First-principles data

HgSnSeTe (P3m1, No. 156), keeping the HgZnSeTe lattice | HISS | calculated E_gap: 0.0 eV
Ga2NP (Pmc21), on the lattice of Al2NP | HSE06 | calculated E_gap: 1.2 eV